[r²SCAN] KLaTaMoO6 (space group P1): maximum on-site magnetic moment = 1.47 Bohr magnetons, magnetization = 0.00 T, E(lowest non-FM order) − E(FM) = -84 meV per magnetic atom
[r²SCAN] PdSiTeO6 (space group P312): shear modulus μ = 83 GPa, tensile modulus = 213 GPa
[r²SCAN] RbAl(SeO4)2 (space group P-3): magnetization M = 0.00 Bohr magnetons per atom
[r²SCAN] Mn3Zn (space group P4/nmm): shear modulus μ = 54 GPa, tensile modulus = 133 GPa
[HSE06+D3] AlTiSe3 (space group P2_1/m): ΔEf = -1.16 eV per atom
[r²SCAN] Sr2Ag2O3 (space group Pmmn): ΔEf = -1.77 eV per atom
[r²SCAN] Zr3N4 (space group Cmcm): magnetization M = 0.00 Bohr magnetons per atom
[r²SCAN] InNb3O6 (space group P4/mmm): crystallographic density Dx = 5.97 g/cm3, decomposition energy (negative if stable) = 217 meV per atom, E_coh per atom = 6.17 eV per atom, density of states at the Fermi energy = 0.20 per eV per atom
[HSE06] alpha-MnO2: HSE06 mean altermagnetic band splitting = 0.072 eV
[HSE06] cassiterite (SnO2): theoretical minimum direct band gap = 2.93 eV, crystallographic density Dx = 6.94 g/cm3, decomposition energy (negative if stable) = -458 meV per atom [measured: band gap 3.6 eV (n-type), density 6.95 g/cm³ (cassiterite, single crystal)]
[r2SCANh] PdTiO4 (space group I4_1md): theoretical energy band gap = 1.77 eV
[r2SCAN+rVV10] YZr2NbFe8 (space group P-4m2), (110) surface plane: electron work function = 3.62 eV
[r2SCAN+U] ZnCr2(PO4)2 (space group C2/c): crystallographic density Dx = 3.77 g/cm3, decomposition energy (negative if stable) = 95 meV per atom
[r²SCAN] Sc2TiMn3Si3 (space group Amm2) (remark: the magnetic order is undecided): maximum on-site magnetic moment = 3.33 Bohr magnetons, magnetization = 0.00 T, modulus of the electron spin polarization P(EF) = 0.00 %, E(lowest non-FM order) − E(FM) = -4 meV per magnetic atom
[r²SCAN] Be3WMo2N6 (space group Cm): ΔEf = -0.73 eV per atom
[r²SCAN] MnCo2Cu2Be2Ga (space group P4/mmm): ΔEf = -0.13 eV per atom